Computed values

Task: estimate the hybrid DFT (HSE06) result for ScInAuAl in Pmmm.
Answer: volume per atom 19 Å^3/atom

Task: estimate the SOGGA result for monoclinic TaNbGe$_2$Si$_2$ in C2/m.
Answer: volume per atom 15 Å^3/atom

Q: What does DFT (PBEsol) give for Ag2CdSnSe2Te2 in Fmm2?
A: The volume per atom is 30 Å^3/atom.

Task: estimate the rev-vdW-DF2 result for tetragonal RuRh$_2$Pd in P4/mmm.
Answer: volume per atom 14 Å^3/atom

Q: What does DFT (r2SCAN) give for orthorhombic Cs$_2$H$_2$FCl$_3$ in Fmm2?
A: The volume per atom is 28 Å^3/atom.

Q: What does r²SCAN+D4 give for monoclinic Mg$_2$C$_3$ (dimagnesium tricarbide) in C2/m (under uniaxial strain of +3.6% in the [001] direction)?
A: The volume per atom is 11 Å^3/atom.

Task: estimate the Stillinger-Weber (force field) result for orthorhombic Cd$_3$ZnSTe$_3$ in Amm2.
Answer: volume per atom 30 Å^3/atom

Task: estimate the hybrid DFT (HSE06) result for rhombohedral Hg$_2$Zn$_3$SSe$_4$ in R3m ((11$\bar{2}$0)-plane biaxial strain: +3.6%).
Answer: volume per atom 26 Å^3/atom